With r2SCAN+rVV10 with independent particles and HSE06's gap, where absorption reaches 1 per μm, we obtain for SnTe in Cmc21 (remark: by direct transitions alone, 0.52 eV above the indirect gap) an optical absorption edge taken at α = 1 μm⁻¹ of 1.06 eV.

With r2SCAN with independent particles and HSE06's gap, where absorption reaches 1 per μm, we obtain for Sb16O23 in P-421m (gap: HSE06, wavelength: 589, thickness: 500) an optical absorption edge taken at α = 1 μm⁻¹ of 3.09 eV.

With r2SCAN+rVV10 with independent particles and r2SCAN+rVV10's gap, where absorption reaches 1 per μm, we obtain for AgInI2 in I4/mcm an optical absorption edge taken at α = 1 μm⁻¹ of 2.09 eV.

With r2SCAN+rVV10 with independent particles and r2SCAN+rVV10's gap, where absorption reaches 1 per μm, we obtain for Na5AuSb2 in R-3m (remark: by direct transitions alone, 0.85 eV above the indirect gap) an optical absorption edge taken at α = 1 μm⁻¹ of 1.34 eV.

With r2SCAN with independent particles and HSE06's gap, where absorption reaches 1 per μm, we obtain for CsInF2 in C2/c (remark: by direct transitions alone, 0.19 eV above the indirect gap) an optical absorption edge taken at α = 1 μm⁻¹ of 3.46 eV.

Calculations on Sr3WN4 in P-421c with r2SCAN with independent particles and HSE06's gap, where absorption reaches 1 per μm (remark: by direct transitions alone, 0.18 eV above the indirect gap) yield an optical absorption edge taken at α = 1 μm⁻¹ of 3.39 eV.

With an independent-particle absorption spectrum (r2SCAN, shifted to HSE06's gap), we obtain for LiCuZrS3 in Cmcm an optical absorption edge taken at α = 1 μm⁻¹ of 1.38 eV, an ε∞ (IPA) of 8.24, an independent-particle birefringence Δn in the long-wavelength limit of 0.385, a long-wavelength refractive index (IPA) of 2.87, a spread of the absorption onset energy E_onset between polarisations of 0.96 eV and a theoretical optical absorption edge minus bandgap of 0.04 eV.

With r2SCAN+rVV10 with independent particles and HSE06's gap, where absorption reaches 1 per μm, we obtain for GaS in C2/m (gap: HSE06, wavelength: 589, thickness: 500) (remark: by direct transitions alone, 0.32 eV above the indirect gap) an optical absorption edge taken at α = 1 μm⁻¹ of 3.02 eV.

Calculations on CaBe2P2 in P-3m1 with r2SCAN with independent particles and HSE06's gap, where absorption reaches 1 per μm (remark: by direct transitions alone, 1.18 eV above the indirect gap) yield an optical absorption edge taken at α = 1 μm⁻¹ of 2.56 eV.

With r2SCAN with independent particles and HSE06's gap, where absorption reaches 1 per μm, we obtain for TlSbS2 in Pm (gap: HSE06, wavelength: 589, thickness: 500) (remark: by direct transitions alone, 0.18 eV above the indirect gap) an optical absorption edge taken at α = 1 μm⁻¹ of 1.13 eV.

Calculations on LaOBr3 in Cmc21 with r2SCAN+rVV10 with independent particles and HSE06's gap, where absorption reaches 1 per μm (remark: 0.70 eV above the gap) yield an optical absorption edge taken at α = 1 μm⁻¹ of 3.31 eV.

Calculations on In2Se2S in Cc (gap: own, wavelength: 589, thickness: 500) with PBEsol with independent particles and PBEsol's gap, where absorption reaches 1 per μm yield an optical absorption edge taken at α = 1 μm⁻¹ of 1.02 eV.

With r2SCAN+rVV10 with independent particles and HSE06's gap, where absorption reaches 1 per μm, we obtain for Ge6SiAs4 in Cm (remark: by direct transitions alone, 0.59 eV above the indirect gap) an optical absorption edge taken at α = 1 μm⁻¹ of 1.35 eV.

Calculations on SnS in Pnma with r2SCAN with independent particles and G0W0's gap, where absorption reaches 1 per μm (remark: by direct transitions alone, 0.24 eV above the indirect gap) yield an optical absorption edge taken at α = 1 μm⁻¹ of 1.31 eV.

Calculations on Cs3CuAu2As2 in C2/m (gap: HSE06, wavelength: 589, thickness: 500) with r2SCAN with independent particles and HSE06's gap, where absorption reaches 1 per μm (remark: by direct transitions alone, 0.08 eV above the indirect gap) yield an optical absorption edge taken at α = 1 μm⁻¹ of 1.96 eV.

Calculations on SrHI in P4/nmm (gap: HSE06, wavelength: 532, thickness: 500) with r2SCAN with independent particles and HSE06's gap, where absorption reaches 1 per μm (remark: by direct transitions alone, 0.78 eV above the indirect gap) yield an optical absorption edge taken at α = 1 μm⁻¹ of 5.10 eV.